First-principles data

At the r2SCAN meta-GGA level, the (312) surface of tetragonal vanadium cobalt ruthenium silicide (VCoRuSi) (space group P4/nmm) shows a specific surface energy of 2.52 J/m^2.
At the r2SCAN meta-GGA level, tetragonal cobalt manganese oxide (CoMnO4) (space group I41md) shows a calculated Eg of 0.00 eV.
According to r2SCAN meta-GGA, monoclinic SnCoMgCaS4 (space group Pm) has a maximum local moment m_max of 2.33 μ_B and an energy by which FM order is favored over the best competing order of -150 meV per magnetic atom.
At the r2SCAN meta-GGA level, Y2Si5 (space group R-3m) shows a net magnetization of 0.00 μ_B/atom.
At the r2SCAN meta-GGA level, rhombohedral iron aluminum carbide (Fe3AlC) (space group R-3m) shows a crystallographic density Dx of 6.18 g/cm3, a decomposition energy ΔEd (compound minus competing phases) of 118 meV atom⁻¹, a cohesive energy per atom of 5.07 eV per atom and an electronic density of states at the Fermi level N(EF) of 0.64 per eV per atom.
According to r²SCANh, triclinic niobium(IV) oxide (space group P-1) has a formation energy from the elements of -2.75 eV per atom. As measured, NbO2 (I41/a) has a formation enthalpy of -799 kJ/mol (298 K).
At the r²SCAN+rVV10 level, ZnBeTe2 (space group I-42d) shows a calculated smallest direct gap of 2.41 eV.
At the r²SCAN+U level, orthorhombic mercury nickel oxide (HgNi3O4) (space group Pmmm) shows a compression modulus of 181 GPa.
According to DFT-LDA, rhombohedral intermetallic V6Rh7Bi7 (space group R3) has a volume of 19.4 Å³ per atom.
At the DFT (PBEsol) level, the hexagonal intermetallic Sc2Mn3Fe(10-12) surface (space group P63/mmc) shows a specific surface energy of 2.53 J/m^2.
According to r2SCAN meta-GGA, tetragonal barium zirconium oxide (Ba3ZrO5) (space group P4/nmm) has a crystallographic density Dx of 5.93 g/cm3, a decomposition energy ΔEd (compound minus competing phases) of 14 meV atom⁻¹ and a cohesive energy per atom of 6.12 eV per atom.
According to r²SCAN+rVV10, CuInZrTe4 (space group Cm) has a calculated Eg of 0.00 eV.
According to r²SCAN+rVV10, triclinic tin niobium fluoride (SnNbF6) (space group P-1) has a crystallographic density Dx of 4.34 g/cm3, a decomposition energy ΔEd (compound minus competing phases) of 105 meV atom⁻¹ and a cohesive energy per atom of 4.84 eV per atom.
According to PBEsol+DMFT at 600 K with a fixed double counting, paramagnetic, Nb2FeB2 (space group P4/mbm) has an energy gap from paramagnetic DMFT of 0.0 eV, a maximum DMFT instantaneous local moment √⟨m_z²⟩ of 2.21 μ_B and a largest persistent on-site moment along one axis in the paramagnetic DMFT solution of 1.66 μ_B.
At the r2SCAN meta-GGA level, tetragonal intermetallic MgCoCu (space group P-4m2) shows a compression modulus of 109 GPa.
At the r2SCAN meta-GGA level, the orthorhombic intermetallic Fe5Ir7(061) surface (space group Cmmm) shows a specific surface energy of 2.36 J/m^2.
At the HSE06 hybrid DFT level, tetragonal barium manganese arsenide (space group I4/mmm) shows a calculated smallest direct gap of 1.33 eV.
At the r2SCAN meta-GGA level, monoclinic palladium gold gallium oxide (Pd2AuGaO5) (space group C2/m) shows a formation energy from the elements of -0.86 eV per atom.
At the r2SCAN meta-GGA level, CaCuZnMnSe4 (space group P4/nmm) (remark: the magnetic order is undecided) shows a net magnetization of 0.50 μ_B/atom.
At the r2SCAN meta-GGA level, trigonal nickel germanide (NiGe3) (space group P-3m1) shows a volume of 18.2 Å³ per atom.
According to r2SCAN meta-GGA, monoclinic barium strontium iridium oxide (Ba2SrIrO6) (space group C2/m) has a reaction energy for O2 evolution of 3.81 eV per molecule and a weight fraction released as O2 in the first step of 4.1 %.
At the r2SCAN meta-GGA level, tetragonal chromium(II) hydride (space group I4/mmm) shows a formation energy from the elements of 0.00 eV per atom.
According to r2SCAN meta-GGA, rhombohedral intermetallic Ta2Fe3Co (space group R-3m) has an energy gain ΔE of the spin-spiral (SS) state vs. the lowest collinear state of 13.2 meV per magnetic atom, a magnitude of the spin-spiral wave vector q of 329 ° per nm, a real-space periodicity of the spiral magnetic order of 11 angstrom and a canting angle from collinear alignment of the spin spiral's closest spins that rotate relative to each other of 66 deg.
At the r2SCAN meta-GGA level, hexagonal yttrium sesquioxide (space group P-3m1) shows a formation energy from the elements of -3.82 eV per atom. As measured, Y2O3 (Ia-3) has a formation enthalpy of -1905.3 kJ/mol (298 K).